Computed values

Task: estimate the transition-state theory on r²SCAN+rVV10 result for the reaction C2F3O2* + H2O → CF3COOH + OH* at a full inhibitor layer of CF3COOH (bound by CF3COOH + OH* → C2O2F3* + H2O; 3.4 per nm²) on amorphous SiO₂ film surface with an areal OH density of 4.1/nm² (1.45 nm² supercell, gas pressure 10 Pa) (remark: this method missed its lab check on layers' densities and losses; an unconfirmed saddle; one patch of a glass that a learned potential made; the slab has a lower form; with estimated vibrations).
Answer: Ea(from adsorbed state, 250 °C) in the Arrhenius rate law 0.81 eV, base-10 logarithm of the Arrhenius A factor for reaction from the adsorbed precursor state in s⁻¹ at 250 °C 14.7, log10 of the rate constant from the adsorbed state in s⁻¹ at 250 °C 6.9, log10 of the backward rate constant (s⁻¹) at 250 °C 8.6 and log10 γ (γ = reaction probability per collision) at 250 °C -4.1

Q: What does transition-state theory on r²SCAN+rVV10 give for the reaction C5H7O2* + H2O → Hacac + OH* at a full inhibitor layer of acetylacetone (enol) (bound by Hacac + OH* → C5H7O2* + H2O; 3.3 per nm²) on amorphous HfO₂ film surface with an areal OH density of 6.7/nm² (1.19 nm² supercell, gas pressure 10 Pa) (remark: this method missed its lab check on layers' densities and losses; a lower path may exist; one patch of a glass that a learned potential made; the saddle may be that of another motion)?
A: The Ea(from adsorbed state, 250 °C) in the Arrhenius rate law is 2.05 eV, the base-10 logarithm of the Arrhenius A factor for reaction from the adsorbed precursor state in s⁻¹ at 250 °C is 12.6, the log10 of the rate constant from the adsorbed state in s⁻¹ at 250 °C is -7.1, the log10 of the backward rate constant (s⁻¹) at 250 °C is 12.1 and the log10 γ (γ = reaction probability per collision) at 250 °C is -15.4.

Task: estimate the transition-state theory on r²SCAN+rVV10 result for the reaction C4H11O3Si* + H2 → Si(nBu)(OH)3 + H* at a full inhibitor layer of butyltrihydroxysilane (bound by Si(nBu)(OH)3 → SiC4H11O3* + ½ H2; 5.6 per nm²) on bare TiN(100) (1.78 nm² cell, gas at 10 Pa) (remark: this method missed its lab check on layers' densities and losses; a higher saddle may lie on the way).
Answer: Ea(from adsorbed state, 250 °C) in the Arrhenius rate law 2.90 eV, base-10 logarithm of the Arrhenius A factor for reaction from the adsorbed precursor state in s⁻¹ at 250 °C 9.8, log10 of the rate constant from the adsorbed state in s⁻¹ at 250 °C -18.1, log10 of the backward rate constant (s⁻¹) at 250 °C 10.3 and log10 γ (γ = reaction probability per collision) at 250 °C -30.2